First-principles data

η-AuSn4 (space group Ccce) | DFT (r2SCAN) | E_f: 0.03 eV atom⁻¹; vs lab value: AuSn4 (phase not stated): formation enthalpy = -9.25 kcal/mol (298.15 K)